Calculated properties

DFT-r2SCAN gives NaLiAgSn in F-43m a ΔEf of -0.26 eV per atom.
DFT-r2SCAN predicts that IrCd5 in P-62m has a ΔEf of 0.05 eV per atom.
DFT-r2SCAN predicts that LiYGe in Pnma has a ΔEf of -0.64 eV per atom.
r2SCAN+rVV10 predicts that Ni2TiTe2 in R-3m has a ΔEf of -0.50 eV per atom.
r2SCAN+rVV10 gives Ba3N4 in Immm a ΔEf of -0.68 eV per atom.
r2SCAN+rVV10 predicts that Rb7NaZn2O6 in P-1 has a ΔEf of -1.40 eV per atom.
DFT-r2SCAN predicts that GeF3 in P21/c has a ΔEf of -2.43 eV per atom.
DFT-r2SCAN gives Ge2TeO6 in P-31m a ΔEf of -1.46 eV per atom.
r2SCAN+rVV10 predicts that BaTeSe6 in R-3 has a ΔEf of -0.54 eV per atom.
DFT-HSE06 gives NaInS2 in R-3m a ΔEf of -1.00 eV per atom.
DFT-r2SCAN predicts that Cs2W2O7 in Cmce has a ΔEf of -2.35 eV per atom.
DFT-r2SCAN gives m-LaNbO4 a ΔEf of -3.44 eV per atom.
rev-vdW-DF2 predicts that PdBrCl in P21 has a ΔEf of -0.46 eV per atom.
HSE06+D3 gives chalcopyrite CdSnP2 in I-42d a ΔEf of -0.13 eV per atom. In the lab, CdSnP2 (I-42d) shows a formation enthalpy of -89.8 kJ/mol, or -0.233 eV/atom.
DFT-r2SCAN gives K4P2S6 in C2/m a ΔEf of -1.09 eV per atom.
DFT-r2SCAN gives Sc2GaF9 in P-3m1 a ΔEf of -3.80 eV per atom.